WNa3O3F3 (R3, no. 146), uniaxial strain ∥ [0001]: +2.4%, transverse dimensions constant by r2SCAN => ε_s 6.1
AlLiS2 (R-3m, no. 166) by vdW-DF2 => E_form -1.28 eV per atom
Heusler GaMnCo2, [111] axis strained uniaxially by +1.5% by PET-OMat-S (machine-learned potential) => min. optical phonon freq. at Γ (imag. as negative) 213.7 1/cm
ScPtNiGa (P-6m2) by PBEsol => density of states within about 0.2 eV of the Fermi energy 0.660 states/eV per atom, G_VRH 47.09 GPa, Young's modulus (Voigt–Reuss–Hill average) 127.8 GPa, elastic stiffness constant C11 213.8 GPa, elastic stiffness constant C12 138.7 GPa, elastic stiffness constant C13 102.9 GPa
AgCuMgSnTe4 (I-4), +2% uniaxial strain along [001] by r2SCAN+D3(BJ)-ATM => E_strained − E_unstrained 1.120 meV/atom, uniaxial stress (+ tensile, − compressive) 0.589 GPa
Ga5AgSc3 (P-62m, no. 189) by r2SCAN => density ρ 6.132 g/cc, ⟨d_NN⟩ 2.662 angstrom, unit cell dimension a 6.675 angstrom, c 4.151 angstrom, mean bond length between the Ag site and its 9 nearest neighbours 2.735 angstrom
CrB4 (Immm, no. 71), [100] axis strained uniaxially by +0.8% by r2SCAN (remark: without LO-TO splitting) => top zone-centre optical mode 956 1/cm
Ba2NiSbO6 (Fm-3m) by PBEsol+DMFT => largest paramagnetic-state d-shell local moment at long times 0.694 μB, instantaneous d-shell moment (maximum over sites) 1.408 μB, m*/m_band 2.481